DFT results

| Formula | Symmetry | Method | Volume per atom [A^3/atom] |
|---|---|---|---|
| Ca8InGa2 | Immm | r2SCAN | 30.9 |
| Hf2Ni6Al | P-3m1, #164 | r2SCAN | 13.1 |